Within r²SCAN, TiNi4Sn3 intermetallic (I4/mmm, #139) is found to have a formation energy of -0.17 eV per atom.
Within r²SCAN, TiIrSi (titanium iridium silicide) (Pnma, #62) (at 15 GPa) is found to have a reflectivity at 589 nm of 52.00 %, an index of refraction n for 589 nm light of 3.644, an Im(ñ) at 589 nm of 2.967, an index of refraction n for 193 nm light of 2.013 and an Im(ñ) at 193 nm of 2.183.